Computed values

The Pt_C defect in cubic diamond (C) was studied in DD-RSH-CAM, where its zero-phonon energy for electron capture at a centre of charge +1 equals 2.91 eV, its dFC (electron capture, initial charge state +1) equals 0.30 eV, its mean phonon energy Eph for capture of an electron by the +1 charge state equals 87 meV, its classical electron capture barrier for charge state +1 equals 5.63 eV, its photoluminescence peak energy for radiative recombination of a conduction-band electron with the defect in charge state +1 equals 2.61 eV and its emission FWHM at 300 K for electron capture in charge state +1 equals 0.40 eV. substitutional F at the O site in amorphous In2O3 (site: O, original bonds: In 2.12/2.12/2.18/2.25 Å, Fermi level: CBM, reference states: ½F2 and ½O2) was studied in HISS (remark: a learned potential made the glass; not checked against measurements; one site in one model), where its defect formation energy E^f[X^q] for q = +1 equals -0.89 eV. Within PBEsol on rescaled r²SCAN geometries, a free-standing 0.64 nm thick (001) film of TiSi2 (space group Fddd) (with a the shortest axis and c the longest, 3 atomic layers, with 5.1 O atoms/nm² adsorbed in an ordered layer on the top face, 300 K, current along [1-10]) (remark: not checked against measurements) is found to have a ballistic conductance per unit width of 2.55 G₀/nm, a ballistic conductance per unit cross-sectional area of 0.310 ×10¹⁵ S/m², a ballistic conductance per unit area relative to bulk of 0.496, a relative conductivity σ/σ_bulk (constant-τ approximation, same τ for both) of 0.187 and a G_bal/G_bal,clean along the same crystal direction of 0.609. Within LC-ωPBE-D3(BJ)/SMD//B3LYP-D4, the aqueous cleavage of the Sc-O bond of Sc(OH)2(H2O)-OSc(OH)2(H2O) (a cluster model of Sc2O3) by acid hydrolysis with H3O⁺ (3 further explicit waters, etchant at 1 mol/L, hydrolysis) (remark: this method missed its lab check; includes the metal's uptake of water; the metal may hold too few waters; forms with a further bridge, which can be much lower, were left out) is found to have a ΔG of the reactant complex vs. separated reactants (25 °C) of -106.9 kJ mol⁻¹, a transition-state Gibbs energy with respect to the separated reactants (Sc–O scission, 25 °C) of -46.2 kJ mol⁻¹ and a Gibbs free energy change from the separated reactants to the product complex at 25 °C of -55.2 kJ mol⁻¹. The reaction N-H* + HfCpCl3 → N-Hf(C5H5)Cl2* + HCl (HfCpCl3 = trichloro(cyclopentadienyl)hafnium) at a full inhibitor layer of acetic acid (bound by AcOH + NH2* → C2H3O2* + NH3; 4.3 per nm²) on amorphous Si3N4 with 4.3×10¹⁴ cm⁻² NH2 and 4.3×10¹⁴ cm⁻² NH (1.16 nm² periodic slab model) was studied in HSE06-D3(BJ)//r²SCAN+rVV10 (remark: not checked against measurements; its edge-sharing tetrahedra may be unusually reactive; one patch of a glass that a learned potential made; the slab has a lower form), where its energy of the transition state with respect to the separated reactants equals 0.81 eV, its surface reaction barrier starting from the adsorbed state equals 1.85 eV, its change in transition-state energy due to the inhibitor (inhibited − uninhibited, most favorable site on each) equals 1.69 eV and its energy of the separated products relative to the separated reactants equals 0.32 eV. Within CCSD(T)//ωB97X-D3(BJ), the gas-phase dissociative ionization e⁻ + TiMeCl3 → TiMeCl2 + Cl⁺ + 2 e⁻ (remark: not checked against measurements; some of this molecule's thresholds have a large triples correction) is found to have a thermochemical onset at 0 K of 17.24 eV. Within r²SCAN, an In atom (bonded to 5 O; 2.89 Å from the defect) at an O vacancy holding two H (charge 0; as two H on metals; the missing O was bonded to 1 Ga and 3 Zn; nearest metals Zn at 2.0 Å, Zn at 2.1 Å, Ga at 2.6 Å, Zn at 2.8 Å and Zn at 3.3 Å) in amorphous 1:3:6 indium-gallium-zinc oxide (remark: such values missed their lab check, which had only other elements; a learned potential made the glass) is found to have a ¹¹⁵In quadrupolar coupling constant C_Q of -237 MHz and a quadrupolar asymmetry of 0.89. Within r²SCAN, W interstitial at the 90° Shockley partial dislocation in Si (space group Fd-3m, No. 227) (Burgers vector 1/6⟨112⟩, line along ⟨110⟩, glide plane (111), core structure: glide set, with the double-period reconstruction, one defect per 15.4 Å of line) (remark: this method missed its lab check) is found to have a segregation energy to the dislocation with EF at VBM + 0.07 eV, sign chosen so that positive means attraction of 0.47 eV and a segregation energy to the dislocation with EF at VBM + 0.59 eV, sign chosen so that positive means attraction of 0.48 eV. Within transition-state theory on HSE06-D3(BJ)//r²SCAN+rVV10, chlorotrimethylsilane adsorbed on amorphous SiO2 with 4.1 OH/nm² (1.45 nm² periodic slab model) (remark: not checked against measurements; one patch of a glass that a learned potential made; the slab has a lower form) is found to have an activation energy of non-dissociative desorption at 250 °C (Arrhenius) of 0.87 eV, a log10 k_des (k_des in s⁻¹) for desorption of the intact molecule at 150 °C of 5.8, a log10 k_des (k_des in s⁻¹) for desorption of the intact molecule at 250 °C of 7.8, a log10 k_des (k_des in s⁻¹) for desorption of the intact molecule at 350 °C of 9.2 and a log10 k_des (k_des in s⁻¹) for desorption of the intact molecule at 450 °C of 10.1. The reaction C3H7Cl2Si* + H* → C3H8 + Cl2Si* at a full inhibitor layer of trichloro(propyl)silane (bound by Si(nPr)Cl3 + H* → SiC3H7Cl2* + HCl; 2.5 per nm²) on amorphous HfO2 with 6.7 OH/nm² (1.19 nm² periodic slab model) was studied in r²SCAN+rVV10 (remark: one patch of a glass that a learned potential made), where its Bader charge of the reacting O atom at the transition state equals -1.30 e, its Bader charge of the reacting H atom at the transition state equals 0.06 e, its Bader charge of the reacting Si atom at the transition state equals 3.03 e and its Bader charge of the reacting C atom at the transition state equals -0.16 e. V-doped 2H-WS2 (P63/mmc) with 2% of W sites substituted (3.7×10²⁰ cm⁻³) (layered crystal in bulk form, neutral dopant superlattice, r2SCAN+rVV10 cell parameters of the undoped host, SOC excluded) was studied in r²SCAN on r²SCAN+rVV10 geometries (remark: the same calculation in HSE06 missed its lab check), where its optical (conductivity) effective mass of holes equals 0.732 m0 and its bare plasma energy equals 0.832 eV. WCl5 adsorbed on bare monoclinic ZrO2(-111) (coverage 0.75 per nm², reacted: split into WCl4 (on O and Zr) and Cl (on Zr), 1 W-Cl bond opened) was studied in ωB97M-V//r²SCAN+rVV10 (remark: not checked against measurements; other products may be lower), where its energy of reactive adsorption from the gas phase, negative for exothermic adsorption equals -4.32 eV. Within HSE06 on r²SCAN geometries, an O atom (bonded to 1 In and 2 Ga; 2.85 Å from the defect) at an O vacancy (charge 0; the missing O was bonded to 2 In and 1 Ga; nearest metals Ga at 1.6 Å, In at 1.8 Å, In at 2.4 Å, Ga at 3.4 Å and In at 3.6 Å) in low-density amorphous InGaZnO4 (4.75 g/cm³) (remark: such values missed their lab check; a learned potential made the glass) is found to have an electric quadrupole coupling constant C_Q of the O-17 nucleus of 5.38 MHz. Within DD-PBE0 on r²SCAN geometries, an interstitial Mo atom in borosilicate glass with a B:Si ratio of 4:15 (q = +1, EF = Eg/2 above the VBM, average of the lowest-energy sites of all cells) (remark: not checked against measurements; the glass is a bond-switching model) is found to have a solution energy referenced to the isolated Mo atom of -1.83 eV. one Ti atom on free-standing monolayer 1H-WSe2 with O in place of one Se of the upper face (where it lands from above) was studied in r²SCAN+rVV10 (remark: this method missed its lab check), where its height relative to the layer mid-plane (negative below) equals 2.15 angstrom. the gas-phase dissociative ionization e⁻ + TaF5(PMe3) → TaF5 + PMe3⁺ + 2 e⁻ was studied in B2GP-PLYP-D3(BJ)//ωB97X-D3(BJ) (remark: not checked against measurements), where its thermochemical onset at 0 K equals 9.08 eV.